Calculated properties

Crystal & Space group & Method & Long-wavelength refractive index & High-frequency dielectric constant & Refractive index n (λ = 589 nm) & Optical anisotropy Δn in the long-wavelength limit & Double refraction for 589 nm light & V-number \\
\hline
AgInGa2Cl8 & P-3 & r2SCAN+rVV10 shifted to the HSE06 gap & 1.84 & 3.38 & 1.87 & 0.005 & 0.006 & 33 \\